Calculated properties

r2SCAN+rVV10 run on hexagonal Mo2Mn3Si [P63/mmc] finished: volume per atom = 13 Å³/atom
PBEsol run on monoclinic ZrMoGa3 [C2] finished: volume per atom = 16 Å³/atom